formula	symmetry	system	functional	remark	result
TiCo	Pm-3m	-	GAM	-	density of states within about 0.4 eV of the Fermi level 0.978 states/eV per atom; spin polarisation near the Fermi level 35.85 %; largest spin moment on one atom 1.109 μB
PdZrAs	P31m	neutral Pd antisite on the Zr site (PdZr), 27-atom cell, μi = μi(pure element)	HSE06	doubtful: it includes the strain energy of another functional's geometry	formation energy 0.84 eV
Ni₆Pt₅V(001)	Immm	film 11.3 angstroms in thickness	PBEsol	-	density of states within about 0.2 eV of the Fermi level 1.592 states/eV per atom
NiPtCoFe(100)	I4̄m2	film 7.3 angstroms in thickness	MS-B86bl	-	density of states within about 0.2 eV of the Fermi level 0.805 states/eV per atom; spin polarisation near the Fermi level -60.61 %; largest spin moment on one atom 3.165 μB
Ga₂PtMg₆(101̄0)	P6̄2m	film 6.7 angstroms in thickness	r2SCAN	-	surface energy 0.90 J/m2
MoNb₅C₆	P6̄2m	-	r2SCAN	-	theoretical band gap 0.00 eV
Al₄Ga₂N₅P	P3m1	neutral interstitial N (Nᵢ), 36-atom cell, μi = μi(pure element)	HSE06	doubtful: it includes the strain energy of another functional's geometry	formation energy -0.38 eV
Sn₂Ag₃Au₄(100)	C2/m	film 13.1 angstroms in thickness	r2SCAN	-	theoretical band gap 0.00 eV